crystal & symmetry & system & method & result \\
\hline
(110)-oriented Nb$_{5}$Se$_{4}$ surface & #87 & thickness t = 13.9 Å & GGA-PBEsol & density of electronic states g(E) within roughly 0.2 eV on either side of the Fermi level 0.521 states/eV per atom \\
(100)-oriented CaPdBi surface & #62 & thickness t = 3.7 Å & HSE & density of electronic states g(E) within roughly 0.2 eV on either side of the Fermi level 0.462 states/eV per atom \\
CaFe$_{2}$SiP & - & (100) surface slab, around 8 angstroms thick, outermost calcium swapped out for strontium & HSE & density of electronic states g(E) within roughly 0.2 eV on either side of the Fermi level 0.166 states/eV per atom; near-E$_{F}$ spin polarization 61.46 %; largest local spin magnetic moment μ$_{spin}$ 2.786 μ_B \\
HfV2B6 & P6/mmm & (10-10) surface, 18.2 Å film & r²SCAN & density of electronic states g(E) within roughly 0.2 eV on either side of the Fermi level 0.379 states/eV per atom \\